bare Ti(0001), ordered monolayer of the thiol C10H5F17S (R-SH → RS* + ½ H2, R = 1H,1H,2H,2H-perfluorodecyl), 2.69 molecules per nm², 1 per cell by rev-vdW-DF2 (remark: not checked against measurements; r2SCAN+rVV10's magnetism here may be an artefact) → surface work function prior to functionalisation 4.56 eV
unmodified tantalum (110), ordered monolayer of the thiol C7H8S (R-SH → RS* + ½ H2, R = benzyl), molecules packed at 3.72 per nm², 2 to a cell by optB88-vdW on rev-vdW-DF2 geometries (remark: not checked against measurements; noisy by about 0.05 eV) → surface work function prior to functionalisation 4.99 eV
unmodified rhenium (0001), ordered monolayer of the carboxylic acid C5H10O2 (R-COOH → RCOO* + ½ H2, R = butyl), molecules packed at 3.81 per nm², 1 to a cell by optB88-vdW on rev-vdW-DF2 geometries (remark: not checked against measurements; noisy by about 0.05 eV) → surface work function prior to functionalisation 5.27 eV
unmodified platinum (111), ordered monolayer of the thiol C6H5F9S (R-SH → RS* + ½ H2, R = 1H,1H,2H,2H-perfluorohexyl), molecules packed at 3 per nm², 1 to a cell by optB88-vdW on rev-vdW-DF2 geometries (remark: not checked against measurements; noisy by about 0.05 eV) → surface work function prior to functionalisation 6.00 eV